Computed values

Rb$_{2}$Te$_{5}$ (C2/m) was studied in r2SCAN+rVV10, where its mean atomic volume equals 38.9 Å^3/atom.

Within DFT (PBEsol), scandium digermanide (Cmcm) is found to have a mean atomic volume of 17.8 Å^3/atom.

KB4N4Cl (P3m1) was studied in G₀W₀@r2SCAN, where its computed direct bandgap E$_{g}$,dir (G0W0 with SOC) equals 7.04 eV and its computed direct QP gap minus fundamental QP gap (G_0W_0, SOC included) equals 0.69 eV.

Rb2NaZn3P3 (P-62m) was studied in r2SCAN, of the electrons alone, where its refractive index n equals 2.669 and its Δn equals 0.820.